Computed values

Formula	System	Theory	net unpaired spin population on the atoms from the first reactant
an intermediate of the gas-phase ligand exchange NiCl2 + Al(C2H5)3 → Ni(C2H5)Cl + Al(C2H5)2Cl	triplet, with both the old and the new bonds	ωB97X-D3(BJ)	1.74
an intermediate of the gas-phase ligand exchange CoCl2 + Al(C2H5)3 → Co(C2H5)Cl + Al(C2H5)2Cl	quartet, with both the old and the new bonds	ωB97X-D3(BJ)	2.80
the transition state of the gas-phase ligand exchange NiCl2 + SiH2Cl2 → NiHCl + SiHCl3	triplet path, step 1 of 2	ωB97X-V	1.84